{"formula": "Hf2MoIn", "sg": "#123", "xc": "HSE06", "energy of formation [eV per atom]": -0.3}
{"formula": "In2Al4P3Sb3", "sg": "#156", "xc": "HSE06", "energy of formation [eV per atom]": -0.4}
{"formula": "Nb4AlSiC2", "sg": "#187", "xc": "PBEsol", "energy of formation [eV per atom]": -0.6}
{"formula": "RuSi2Al6", "sg": "#189", "xc": "r²SCAN", "energy of formation [eV per atom]": -0.2}
{"formula": "LiHg2TlSe2S2", "sg": "#5", "xc": "LDA", "remark": "doubtful: it includes the strain energy of another functional's geometry", "energy of formation [eV per atom]": -0.4}
{"formula": "BaAu2GaGe", "sg": "#119", "xc": "HSE06", "energy of formation [eV per atom]": -0.5}
{"formula": "In2Al2N3P", "sg": "#25", "xc": "PET-OMAD-S (machine-learned potential)", "energy of formation [eV per atom]": -0.5}
{"formula": "RbNaSc2S4", "sg": "#187", "xc": "r²SCAN", "energy of formation [eV per atom]": -2.0}